{"formula": "tetragonal Au5AgZn4(110)", "sg": "P4/mmm, tetragonal", "case": "film 8.6 angstroms in thickness", "xc": "DFT (LDA)", "WF [eV]": 4.8}
{"formula": "monoclinic Sr6Sn2O", "sg": "P21/c, monoclinic", "case": "neutral Sr on the Sn site, 36-atom simulation cell", "xc": "BEEF-vdW", "remark": "doubtful: the moment doesn't fit the electron count, so bands are partly filled on this k-mesh", "M_tot per cell [μ_B]": 3.5, "largest atomic spin magnetic moment [μ_B]": 0.225}
{"formula": "Mg2Sc2Zr", "case": "(001)-oriented film, around 11 Å in thickness, indices relative to the ordered structure's axes", "xc": "MVS", "density of states within about 0.2 eV of the Fermi energy [states/eV per atom]": 0.712}
{"formula": "rhombohedral CdGa4Bi4S", "sg": "R3m, rhombohedral", "xc": "BEEF-vdW", "theoretical band gap Eg [eV]": 0.0}
{"formula": "orthorhombic Ni8CuAg5", "sg": "Amm2, orthorhombic", "xc": "DFT-r2SCAN", "theoretical band gap Eg [eV]": 0.0}
{"formula": "cubic LiBa4Ta3O12", "sg": "Im-3m, cubic", "case": "neutral Ba monovacancy, 40-atom simulation cell", "xc": "DFT-r2SCAN", "average outward breathing displacement of the defect's nearest neighbours [Å]": 0.070, "maximum atomic displacement in the host lattice [Å]": 0.148}
{"formula": "monoclinic GeSi5", "sg": "P2/c, monoclinic", "xc": "r²SCAN+rVV10", "theoretical band gap Eg [eV]": 0.7}
{"formula": "cubic AgInBi(110)", "sg": "F-43m, cubic", "case": "film 12.0 angstroms in thickness", "xc": "DFT-PBEsol", "remark": "doubtful", "density of states within about 0.2 eV of the Fermi energy [states/eV per atom]": 0.556}
{"formula": "fergusonite LaNbO4", "sg": "C2/c", "case": "P substituting for O (site 2 of 2), 1 in 16", "xc": "BEEF-vdW", "M_tot per cell [μ_B]": 1, "largest atomic spin magnetic moment [μ_B]": 0.287}
{"formula": "L12 PtNi3", "sg": "Pm-3m", "xc": "PET-OMat-S (machine-learned potential)", "V/N [Å^3/atom]": 12}
{"formula": "hexagonal silicon dioxide (SiO2)", "sg": "P6322, hexagonal", "case": "substitutional Pt on the Si site, site fraction 1/12", "expt.": "undoped SiO2 (amorphous, fused silica): band gap = 9.0 eV (298 K)", "xc": "SCAN+rVV10", "theoretical widest DOS gap near the Fermi level EF [eV]": 3.169, "theoretical energy of the lowest unoccupied state relative to the highest occupied state [eV]": 1.324}
{"formula": "orthorhombic Ga4AlSb5", "sg": "F222, orthorhombic", "case": "substitutional Se on the Sb site (site 3 of 3), site fraction 1/15", "xc": "TM", "remark": "doubtful: it includes the strain energy of another functional's geometry", "substitution energy E_sub [eV]": -0.4}
{"formula": "ScPt4Al3", "sg": "R-3m", "case": "(11-20) surface, 8.6 Å film", "xc": "DFT-HSE06", "theoretical band gap Eg [eV]": 0.0}
{"formula": "orthorhombic La5IrGa2(010)", "sg": "Pbam, orthorhombic", "case": "film 18.1 angstroms in thickness", "xc": "DFT-HSE06", "theoretical band gap Eg [eV]": 0.0}
{"formula": "trigonal BaMg2P2O8(10-11)", "sg": "P-3, trigonal", "case": "film 12.0 angstroms in thickness", "xc": "DFT-HSE06", "average nearest-neighbour interatomic distance [Å]": 1.681, "film thickness measured between the outermost atomic centers [Å]": 10.63, "minimum distance between any two atoms [Å]": 1.511}
{"formula": "hexagonal NdAgSn", "sg": "P63mc, hexagonal", "xc": "DFT-PBEsol", "net magnetic moment μ [Bohr magnetons per atom]": 1.1}
{"formula": "tetragonal Ca2TaPt3Si4", "sg": "P-4m2, tetragonal", "case": "neutral Si monovacancy (site 2 of 3), pure-element reservoirs, 40-atom supercell", "xc": "DFT-PBEsol", "E_form [eV]": 1.7}
{"formula": "Ba2CaMoO6", "sg": "C2/m", "case": "(010) surface, 8.8 Å film", "xc": "DFT-HSE06", "E_vac − E_CBM [eV]": 2.9}
{"formula": "monoclinic TaMoS2Se2", "sg": "P2/m, monoclinic", "case": "freestanding sheet, 1 ML", "xc": "HSEsol", "remark": "doubtful", "WF [eV]": 6.1}
{"formula": "orthorhombic Hf2Au8Zn(001)", "sg": "Immm, orthorhombic", "case": "film 6.3 angstroms in thickness", "xc": "DFT-HSE06", "remark": "doubtful", "WF [eV]": 4.4}
{"formula": "monoclinic NaVO2F2", "sg": "P21, monoclinic", "case": "substitutional Ta on the vanadium site, site fraction 1/4", "xc": "r²SCAN+D3(BJ)-ATM", "substitution energy E_sub [eV]": -1.9}
{"formula": "monoclinic Mg2CuInSe4", "sg": "Cm, monoclinic", "case": "substitutional Hf on the In site, site fraction 1/6", "xc": "MACE-MPA-0 (machine-learned potential)", "substitution energy E_sub [eV]": -0.8}
{"formula": "orthorhombic GaAl2B2P3N2", "sg": "Imm2, orthorhombic", "xc": "DFT-HSE06", "theoretical band gap Eg [eV]": 0.0}
{"formula": "trigonal Ga3P2As", "sg": "P3m1, trigonal", "case": "substitutional Sn on the Ga site (site 2 of 6), site fraction 1/24", "xc": "TASK", "remark": "doubtful: the moment doesn't fit the electron count, so bands are partly filled on this k-mesh", "M_tot per cell [μ_B]": 0.708, "largest atomic spin magnetic moment [μ_B]": 0.094}
{"formula": "γ-molybdenum monocarbide", "xc": "BLYP", "density of states within about 0.4 eV of the Fermi energy [states/eV per atom]": 0.242}
{"formula": "Sr3Zn3SiGe2", "sg": "R32", "xc": "optPBE-vdW", "V/N [Å^3/atom]": 25}
{"formula": "monoclinic BiSbSeTe2", "sg": "Cm, monoclinic", "xc": "r²SCAN+D3(BJ)", "hole effective mass (harmonic mean over directions) [m0]": 0.139}
{"formula": "hexagonal Ta3B2As", "sg": "P63/mmc, hexagonal", "case": "neutral As on the B site, 36-atom simulation cell", "xc": "N12", "density of states within about 0.4 eV of the Fermi energy [states/eV per atom]": 0.243}
{"formula": "monoclinic In2GaAl5N8", "sg": "Cm, monoclinic", "case": "substitutional Sc on the In site (site 1 of 2), site fraction 1/4", "xc": "DFT-HSE06", "theoretical widest DOS gap near the Fermi level EF [eV]": 3.605, "theoretical energy of the lowest unoccupied state relative to the highest occupied state [eV]": 3.605}
{"formula": "Zr3C2", "sg": "Immm", "xc": "HSE12s", "density of states within about 0.4 eV of the Fermi energy [states/eV per atom]": 0.370}
{"formula": "orthorhombic Zr10Cu4InGa", "sg": "Cmmm, orthorhombic", "xc": "DFT-r2SCAN", "V/N [Å^3/atom]": 19}
{"formula": "hexagonal Rh3Co", "sg": "P63/mmc, hexagonal", "xc": "DFT-PBEsol", "near-EF spin polarization [%]": 6.22, "largest atomic spin magnetic moment [μ_B]": 1.973}